* rubidium lithium thorium oxide Rb2Li2ThO4 (C2/m, no. 12): DFT-PBEsol (remark: doubtful) hole mass (harmonic mean over directions) 3.022 m_e
* Sn3S2Se4 (Cm, no. 8): r2SCAN+D3(BJ) hole mass (harmonic mean over directions) 0.476 m_e
* CuInSiS4 (I-4, no. 82): DFT (LDA) (remark: doubtful) hole mass (harmonic mean over directions) 0.518 m_e
* GeSn2Se6 (C2/m, no. 12): r2SCAN+rVV10 (remark: doubtful) hole mass (harmonic mean over directions) 0.433 m_e
* NaAgCaSnS4 (I-4, no. 82): DFT (r2SCAN) (remark: doubtful) hole mass (harmonic mean over directions) 1.272 m_e
* sodium magnesium aluminum sulfide NaMg2AlS4 (I-42m, no. 121): DFT (r2SCAN) (remark: doubtful) hole mass (harmonic mean over directions) 1.899 m_e
* Ga4AlInAs2Sb4 (C2, no. 5): HISS hole mass (harmonic mean over directions) 0.135 m_e, energy of mixing from Ga2AlAsSb2 and Ga2InAsSb2 in the Imm2 structure -0.287 meV/atom
* ordered Sn0.5Si0.5O2 (C2221, no. 20): SCAN (remark: doubtful) hole mass (harmonic mean over directions) 3.848 m_e
* Cu2ZnSiSSe3 (Cm): DFT (LDA) hole mass (harmonic mean over directions) 0.258 m_e
* Hf2N2Se (P63/mmc): DFT (LDA) hole mass (harmonic mean over directions) 0.390 m_e
* lithium silver indium oxide LiAg2In3O6 (C2/m, no. 12): DFT-PBEsol hole mass (harmonic mean over directions) 1.479 m_e, shear modulus (Hill average) 28.62 GPa, Young's modulus (Hill average) 79.26 GPa, Poisson's ratio (Hill average) 0.385, longitudinal speed of sound in a polycrystal 4.891 km/s
* CsMgAuSe2 (P2/c): r2SCAN+D3(BJ)+SOC (remark: doubtful) hole mass (harmonic mean over directions) 0.544 m_e
* K5CuSbAs (R3m, no. 160): DFT-PBEsol (remark: doubtful) hole mass (harmonic mean over directions) 1.139 m_e
* Ba2Ag5BiSe3S3 (Cm, no. 8): rev-vdW-DF2 hole mass (harmonic mean over directions) 0.930 m_e
* KNa4CuO2Se (P4/mmm, no. 123): vdW-DF3-opt1 hole mass (harmonic mean over directions) 1.572 m_e
* Au2Al2S2TeSe (P1): vdW-DF-cx hole mass (harmonic mean over directions) 0.495 m_e
* ordered Cd0.2Mg0.4Zn0.4S0.2Te0.8 (Cm, no. 8): SG4 hole mass (harmonic mean over directions) 0.463 m_e, energy of mixing from CdZn4STe4 and CdMg4STe4 in the Imm2 structure 9.212 meV/atom
* lithium gold molybdenum oxide LiAuMoO4 (I-4, no. 82): DFT (LDA) (remark: doubtful: it relaxed to a cell whose proportions differ from the given one's by over 8%) hole mass (harmonic mean over directions) 3.602 m_e
* Rb5H4Cl (Immm, no. 71): DFT-PBEsol (remark: doubtful) hole mass (harmonic mean over directions) 1.470 m_e
* magnesium gallium lead nitride MgGa2PbN4 (I-42m, no. 121): TASK hole mass (harmonic mean over directions) 0.375 m_e
* HfSeH2 (R3m, no. 160): WC (remark: doubtful) hole mass (harmonic mean over directions) 0.070 m_e
* scandium silver selenide ScAgSe2 (C2/m, no. 12): DFT (r2SCAN) hole mass (harmonic mean over directions) 0.336 m_e, highest zone-centre vibration of the computed cell 263.8 cm⁻¹
* ordered CsNa0.5Li0.5Te0.75Se0.25 (Fmm2, no. 42): optB88-vdW hole mass (harmonic mean over directions) 0.880 m_e
* Fr2CsI3Cl6 (C2/m): r2SCAN+D4 (remark: doubtful) hole mass (harmonic mean over directions) 1.479 m_e